Q: What does MACE-MPA-0 (machine-learned potential) give for a neutral O vacancy (site 1 of 3) in RuIr3O8 in Immm (24-atom cell, from the pure elements)?
A: The formation energy is 3.77 eV.